DFT results

Compound & Symmetry & Functional & Surface energy [J/m2] \\
\hline
hexagonal KPt4Cu(20-21) & #187 & r2SCAN meta-GGA & 1.3 \\
cubic V3Ru8Al3Sn2(211) & #221 & r2SCAN+rVV10 & 2.9 \\